a-W0.53Y0.47 / r2SCAN meta-GGA (remark: a learned potential made the glass; the alloy has partly unmixed; this method failed its lab check) / total thermal conductivity (600 K): 7.97 W/(m K)
amorphous Hf53Ti25Si22 oxide / r2SCAN+rVV10 (remark: a learned potential made the glass; this method failed its lab check; its conductivities tend to be low) / Allen-Feldman thermal conductivity (100 K): 0.362 W/(m K) / Allen-Feldman thermal conductivity (150 K): 0.511 W/(m K) / Allen-Feldman thermal conductivity (200 K): 0.625 W/(m K) / Allen-Feldman thermal conductivity (250 K): 0.710 W/(m K) / Allen-Feldman thermal conductivity (400 K): 0.855 W/(m K) / Allen-Feldman thermal conductivity (500 K): 0.903 W/(m K)
non-crystalline Zr0.95Sr0.05O1.95 / r2SCAN+rVV10 (remark: a learned potential made the glass) / mean Born charge (O): -2.58 e / mean Born charge (Sr): 2.70 e / mean Born charge (Zr): 5.14 e
amorphous Hf64Al25Y11 oxide / r2SCAN+rVV10 (remark: a learned potential made the glass) / density: 7.749 g/cm³ / Young's modulus: 151.733 GPa / mean coordination of the cations: 5.962 / mean bond length: 2.073 Å / formation energy: -3.629 eV/atom
non-crystalline Ge0.24Si0.26Te0.26Se0.24 / r2SCAN meta-GGA (remark: a learned potential made the glass) / static dielectric constant: 12.045
non-crystalline Hf0.79Ba0.12Al0.09O1.83 / r2SCAN+rVV10 (remark: a learned potential made the glass; this method failed its lab check; its conductivities tend to be low) / Allen-Feldman thermal conductivity (100 K): 0.367 W/(m K) / Allen-Feldman thermal conductivity (150 K): 0.498 W/(m K) / Allen-Feldman thermal conductivity (200 K): 0.599 W/(m K) / Allen-Feldman thermal conductivity (250 K): 0.674 W/(m K) / Allen-Feldman thermal conductivity (400 K): 0.796 W/(m K) / Allen-Feldman thermal conductivity (500 K): 0.835 W/(m K)
amorphous Si57K30P13 oxide / r2SCAN+rVV10 (remark: a learned potential made the glass; this method failed its lab check; its conductivities tend to be low) / Allen-Feldman thermal conductivity (100 K): 0.340 W/(m K) / Allen-Feldman thermal conductivity (150 K): 0.436 W/(m K) / Allen-Feldman thermal conductivity (200 K): 0.502 W/(m K) / Allen-Feldman thermal conductivity (250 K): 0.551 W/(m K) / Allen-Feldman thermal conductivity (400 K): 0.641 W/(m K) / Allen-Feldman thermal conductivity (500 K): 0.675 W/(m K)
amorphous Si67Y33 oxide / r2SCAN meta-GGA (remark: a learned potential made the glass) / static dielectric constant: 8.019